{"compound": "reaction Mo(C6H6)(CO)3* + O* → Mo(cyclo[CCHCHCHCHCH])(CO)3* + OH* on Mo(110) precovered with 9.1 O per nm²", "system": "simulation cell of 1.75 nm² in the surface plane", "method": "harmonic transition-state theory on r2SCAN+rVV10//rev-vdW-DF2", "remark": "the same calculation in rev-vdW-DF2 missed its lab check on clean surfaces' barriers; the barrier may be far too high, as the path may not begin at the reactant's lowest pose; may be too fast, as any rise to the separated fragments isn't counted", "log10 of the forward rate constant in s⁻¹ at 200 °C, per site at unit coverages": -16.9, "log10 of the forward rate constant in s⁻¹ at 300 °C, per site at unit coverages": -11.6, "log10 of the forward rate constant in s⁻¹ at 400 °C, per site at unit coverages": -7.8}
{"compound": "the reaction Al(CH3CH(CH2)CH3)2(CH2CHCH2)* → Al(CH3CH(CH2)CH3)(CH2CHCH2)* + CH3CH(CH2)CH3* on Al-terminated NiAl(100)", "method": "harmonic transition-state theory on optB88-vdW//rev-vdW-DF2", "remark": "the same calculation in rev-vdW-DF2 missed its lab check on barriers", "log10 k_fwd (s⁻¹) at 200 °C": 7.2, "log10 k_fwd (s⁻¹) at 300 °C": 8.1, "log10 k_fwd (s⁻¹) at 400 °C": 8.7, "log10 of the reverse rate constant in s⁻¹ at 300 °C, per site at unit coverages": 3.1, "log10 of the reactive uptake coefficient per gas-surface collision at T = 300 °C": 0.0}
{"compound": "reaction of adsorbed Rh(cod) with adsorbed O to give adsorbed Rh(cyclo[CCH2CH2CHCHCH2CH2CH]) and adsorbed OH on Rh(100)", "system": "cod: 1,5-cyclooctadiene", "method": "harmonic transition-state theory on RPBE//rev-vdW-DF2", "log10 of the forward rate constant in s⁻¹ at 200 °C, per site at unit coverages": 2.0, "log10 of the forward rate constant in s⁻¹ at 300 °C, per site at unit coverages": 3.8, "log10 of the forward rate constant in s⁻¹ at 400 °C, per site at unit coverages": 5.0, "log10 of the reverse rate constant in s⁻¹ at 300 °C, per site at unit coverages": 6.3}
{"compound": "IrCl(CO)3* → Ir(CO)3* + Cl* on Ir(111) precovered with 5.8 CO/nm²", "system": "simulation cell of 1.03 nm² in the surface plane", "method": "harmonic transition-state theory on optB88-vdW//rev-vdW-DF2", "remark": "the same calculation in rev-vdW-DF2 missed its lab check on clean surfaces' barriers; the layer rearranges into a higher form than its reference, and a lower one may exist; may be too fast, as any rise to the separated fragments isn't counted", "log10 k_fwd (s⁻¹) at 200 °C": 10.8, "log10 k_fwd (s⁻¹) at 300 °C": 11.2, "log10 k_fwd (s⁻¹) at 400 °C": 11.4, "common logarithm of the reaction probability per surface collision from the gas phase at 300 °C, layer blocking not included": 0.0}
{"compound": "reaction Ru(C6H6)(chd)* → Ru(C6H6)* + chd* on Ru(0001) precovered with 7.5 CO per nm²", "system": "1.59 nm² cell, chd: 1,3-cyclohexadiene", "method": "harmonic transition-state theory on rev-vdW-DF2", "remark": "this method missed its lab check on clean surfaces' barriers; the barrier may be too high, as the path starts above the reactants' lowest state; the path may rise further; only an estimate, as no saddle converged; may be too fast, as any rise to the separated fragments isn't counted", "log10 k_fwd (s⁻¹) at 200 °C": -9.6, "log10 k_fwd (s⁻¹) at 300 °C": -5.7, "log10 k_fwd (s⁻¹) at 400 °C": -3.0}
{"compound": "NH* + O* → OH* + N* on the mixed cobalt–silicon-terminated (110) surface of CoSi2", "method": "harmonic transition-state theory on optB88-vdW//rev-vdW-DF2", "remark": "the same calculation in rev-vdW-DF2 missed its lab check on barriers", "log10 of the forward rate constant in s⁻¹ at 200 °C, per site at unit coverages": -2.1, "log10 of the forward rate constant in s⁻¹ at 300 °C, per site at unit coverages": 0.7, "log10 of the forward rate constant in s⁻¹ at 400 °C, per site at unit coverages": 2.6, "log10 of the reverse rate constant in s⁻¹ at 300 °C, per site at unit coverages": 13.1}
{"compound": "dissociation of adsorbed Co(CH2CHCH2)(CO)3 into adsorbed Co(CH2CHCH2)(CO)2 and CO on the Co/Si-terminated CoSi(100) surface bearing 5.1 CH3 per nm²", "system": "simulation cell of 1.56 nm² in the surface plane", "method": "harmonic transition-state theory on rev-vdW-DF2", "remark": "this method missed its lab check on clean surfaces' barriers; may be too fast, as any rise to the separated fragments isn't counted", "log10 k_fwd (s⁻¹) at 200 °C": 8.2, "log10 k_fwd (s⁻¹) at 300 °C": 9.1, "log10 k_fwd (s⁻¹) at 400 °C": 9.8, "common logarithm of the reaction probability per surface collision from the gas phase at 300 °C, layer blocking not included": -0.3}
{"compound": "the reaction CH3C(CH)N* → CH3CN* + CH* on Ni/Si-terminated NiSi(010) (axes b < a < c)", "method": "harmonic transition-state theory on RPBE//rev-vdW-DF2", "remark": "the barrier may be too low, as DFT didn't follow the whole path", "log10 k_fwd (s⁻¹) at 200 °C": 0.0, "log10 k_fwd (s⁻¹) at 300 °C": 2.3, "log10 k_fwd (s⁻¹) at 400 °C": 3.9, "log10 of the reverse rate constant in s⁻¹ at 300 °C, per site at unit coverages": 0.3}
{"compound": "dissociation of SiH2I2* into SiHI2* and H* on the Si-terminated C54 TiSi2(111) surface precovered with 8.8 Br atoms/nm²", "system": "simulation cell of 1.36 nm² in the surface plane", "method": "harmonic transition-state theory on RPBE//rev-vdW-DF2", "remark": "the surface itself rearranges; the layer rearranges into a lower form than its reference; the layer has a lower arrangement that the search missed; the barrier may be too high, as the path starts above the reactants' lowest state; counts from the reactant's rearranged layer; the top may be too high, as its layer is in a higher form than the reactant's; the search may have missed a lower arrangement of the layer; may include a further rebuilding of the surface; the layer is metastable; the reactant is unbound in this method, so this means little", "log10 k_fwd (s⁻¹) at 200 °C": -16.3, "log10 k_fwd (s⁻¹) at 300 °C": -11.2, "log10 k_fwd (s⁻¹) at 400 °C": -7.6}
{"compound": "reaction Zr(CH3)CpCl2* + H* → ZrCpCl2* + CH4* on Al-terminated D023-ZrAl3(110)", "method": "harmonic transition-state theory on r2SCAN+rVV10//rev-vdW-DF2", "remark": "the same calculation in rev-vdW-DF2 missed its lab check on barriers", "log10 of the forward rate constant in s⁻¹ at 200 °C, per site at unit coverages": 3.1, "log10 of the forward rate constant in s⁻¹ at 300 °C, per site at unit coverages": 4.8, "log10 of the forward rate constant in s⁻¹ at 400 °C, per site at unit coverages": 6.1, "log10 of the reverse rate constant in s⁻¹ at 300 °C, per site at unit coverages": -2.6}
{"compound": "the reaction cyclo[CH(Si)CHCHCHCH]* → (Cp)* + Si* on Si-terminated HfSi(210) (axes b < c < a)", "method": "harmonic transition-state theory on RPBE//rev-vdW-DF2", "remark": "the barrier may be too low, as DFT didn't follow the whole path", "log10 k_fwd (s⁻¹) at 200 °C": 11.2, "log10 k_fwd (s⁻¹) at 300 °C": 11.5, "log10 k_fwd (s⁻¹) at 400 °C": 11.8, "log10 of the reverse rate constant in s⁻¹ at 300 °C, per site at unit coverages": 4.4}
{"compound": "reaction Ti(CH3)2(Cp)* → Ti(CH3)(Cp)* + CH3* on Si-terminated TiSi(210) (axes b < c < a)", "method": "harmonic transition-state theory on rev-vdW-DF2", "remark": "this method missed its lab check on barriers", "log10 k_fwd (s⁻¹) at 200 °C": 7.9, "log10 k_fwd (s⁻¹) at 300 °C": 8.7, "log10 k_fwd (s⁻¹) at 400 °C": 9.4, "log10 of the reverse rate constant in s⁻¹ at 300 °C, per site at unit coverages": 6.7}
{"compound": "the reaction Ru(C6H6)(chd)* → Ru(C6H6)* + chd* on Al-terminated RuAl(100) precovered with 1.2 chd per nm²", "system": "1.61 nm² cell, chd: 1,3-cyclohexadiene", "method": "harmonic transition-state theory on r2SCAN+rVV10//rev-vdW-DF2", "remark": "the same calculation in rev-vdW-DF2 missed its lab check on clean surfaces' barriers; no saddle, and the path may rise further; may be too fast, as any rise to the separated fragments isn't counted", "log10 k_fwd (s⁻¹) at 200 °C": -25.0, "log10 k_fwd (s⁻¹) at 300 °C": -18.5, "log10 k_fwd (s⁻¹) at 400 °C": -14.0, "common logarithm of the reaction probability per surface collision from the gas phase at 300 °C, layer blocking not included": -28.9}
{"compound": "dissociation of adsorbed AlH into adsorbed Al and H on the Al-terminated Ni2Al3(10-11) surface", "method": "harmonic transition-state theory on rev-vdW-DF2", "remark": "this method missed its lab check on barriers", "log10 k_fwd (s⁻¹) at 200 °C": 8.2, "log10 k_fwd (s⁻¹) at 300 °C": 9.0, "log10 k_fwd (s⁻¹) at 400 °C": 9.6, "log10 of the reverse rate constant in s⁻¹ at 300 °C, per site at unit coverages": 7.2}
{"compound": "the reaction Al(CH3CH(CH2)CH3)3* → Al(CH3CH(CH2)CH3)2* + CH3CH(CH2)CH3* on Al-terminated θ-CuAl2(001) precovered with 2.7 (Cp) per nm²", "system": "1.83 nm² cell", "method": "harmonic transition-state theory on RPBE//rev-vdW-DF2", "remark": "the barrier may be too high, as the path starts above the reactants' lowest state; a lower path, on which other bonds change too, may exist; may be too fast, as any rise to the separated fragments isn't counted; the reactant is unbound in this method, so this means little", "log10 k_fwd (s⁻¹) at 200 °C": -11.3, "log10 k_fwd (s⁻¹) at 300 °C": -7.1, "log10 k_fwd (s⁻¹) at 400 °C": -4.2}
{"compound": "reaction Si(CH3)2(N(C(CH3)(NCH(CH3)2))(CH(CH3)2))* → iPr-amd* + Si(CH3)2* on Co(0001)", "system": "iPr-amd: N,N'-diisopropylacetamidinate", "method": "harmonic transition-state theory on RPBE//rev-vdW-DF2", "log10 k_fwd (s⁻¹) at 200 °C": 5.3, "log10 k_fwd (s⁻¹) at 300 °C": 6.6, "log10 k_fwd (s⁻¹) at 400 °C": 7.6, "log10 of the reverse rate constant in s⁻¹ at 300 °C, per site at unit coverages": -0.1}
{"compound": "the reaction Si3H8* → SiH3SiHSiH3* + H* on Si-terminated Mo3Si(110) precovered with 3.0 CO per nm²", "system": "1.35 nm² cell", "method": "harmonic transition-state theory on RPBE//rev-vdW-DF2", "remark": "it may split as it lands", "log10 k_fwd (s⁻¹) at 200 °C": 7.9, "log10 k_fwd (s⁻¹) at 300 °C": 8.8, "log10 k_fwd (s⁻¹) at 400 °C": 9.5}
{"compound": "the reaction AlClI* → AlI* + Cl* on Al/Cu-terminated η2-CuAl(001) (axes b < c < a)", "method": "harmonic transition-state theory on r2SCAN+rVV10//rev-vdW-DF2", "remark": "the same calculation in rev-vdW-DF2 missed its lab check on barriers", "log10 k_fwd (s⁻¹) at 200 °C": 5.6, "log10 k_fwd (s⁻¹) at 300 °C": 6.9, "log10 k_fwd (s⁻¹) at 400 °C": 7.7, "log10 of the reverse rate constant in s⁻¹ at 300 °C, per site at unit coverages": 7.3}
{"compound": "the reaction SiClN(CH3)2* → SiN(CH3)2* + Cl* on Sc/Si-terminated ScSi(010) (axes c < a < b)", "method": "harmonic transition-state theory on rev-vdW-DF2", "remark": "this method missed its lab check on barriers; the saddle is mainly another motion than the bond's breaking", "log10 k_fwd (s⁻¹) at 200 °C": 12.0, "log10 k_fwd (s⁻¹) at 300 °C": 12.0, "log10 k_fwd (s⁻¹) at 400 °C": 12.0, "log10 of the reverse rate constant in s⁻¹ at 300 °C, per site at unit coverages": -1.6}